First-principles data

[EAM (force field)] Ag2Cu5 [C2/c]: Hill shear modulus = 18.99 GPa, modulus of elasticity (Hill average) = 53.92 GPa, Poisson's ratio (Voigt–Reuss–Hill average) = 0.420, longitudinal sound velocity vl (polycrystalline) = 3.867 km s⁻¹, transverse elastic wave velocity in the polycrystal = 1.436 km s⁻¹, θD from elastic constants = 202.6 K
[PBEsol] rhombohedral NiMn2TiO6 [R3]: Hill shear modulus = 82.19 GPa, modulus of elasticity (Hill average) = 215.4 GPa, elastic tensor component C11 = 303.9 GPa, elastic tensor component C12 = 127.5 GPa, elastic tensor component C13 = 136.3 GPa, elastic tensor component C33 = 295.4 GPa
[PBEsol] 4H-Ge [P63/mmc]: Hill shear modulus = 45.48 GPa, modulus of elasticity (Hill average) = 110.8 GPa, elastic tensor component C11 = 130.2 GPa, elastic tensor component C12 = 36.28 GPa, elastic tensor component C13 = 27.84 GPa, elastic tensor component C33 = 145.5 GPa [observed: Ge (Fd-3m): shear modulus = 52 GPa (300 K), Young's modulus = 131.6 GPa (isotropic aggregate from single-crystal elastic data)]
[EAM (force field)] monoclinic Fe2Pt3Ni2 [Cm]: Hill shear modulus = 39.23 GPa, modulus of elasticity (Hill average) = 109.9 GPa, Poisson's ratio (Voigt–Reuss–Hill average) = 0.401, longitudinal sound velocity vl (polycrystalline) = 3.894 km s⁻¹, transverse elastic wave velocity in the polycrystal = 1.582 km s⁻¹, θD from elastic constants = 230.9 K
[PET-OMat-S (machine-learned potential)] Cs4AuH3 [Fmmm], Fmm2 order: Hill shear modulus = 5.18 GPa, modulus of elasticity (Hill average) = 12.68 GPa, highest zone-center phonon frequency of the computed cell = 519.1 cm-1, configurational energy (Pmmm ordering taken as zero) = 1.404 meV atom⁻¹, Poisson's ratio (Voigt–Reuss–Hill average) = 0.224, longitudinal sound velocity vl (polycrystalline) = 1.920 km s⁻¹
[CHGNet 0.3.0 (machine-learned potential)] cubic Cs2TeBr6 [Fm-3m], same cell size and shape as Cs2TeI6: Hill shear modulus = 1.50 GPa, modulus of elasticity (Hill average) = 4.17 GPa, elastic tensor component C11 = 8.30 GPa, elastic tensor component C12 = 5.61 GPa, elastic tensor component C44 = 1.61 GPa, Poisson's ratio (Voigt–Reuss–Hill average) = 0.393
[SevenNet-l3i5 (machine-learned potential)] MoW3Co8 [P-4m2]: Hill shear modulus = 133.3 GPa, modulus of elasticity (Hill average) = 350.7 GPa, elastic tensor component C11 = 523.2 GPa, elastic tensor component C12 = 187.1 GPa, elastic tensor component C13 = 242.8 GPa, elastic tensor component C33 = 454.9 GPa
[MACE-MPA-0 (machine-learned potential)] rhombohedral ScBiO2 [R-3m]: Hill shear modulus = 48.83 GPa, modulus of elasticity (Hill average) = 130.0 GPa, elastic tensor component C11 = 208.8 GPa, elastic tensor component C12 = 78.96 GPa, elastic tensor component C13 = 61.85 GPa, elastic tensor component C33 = 359.4 GPa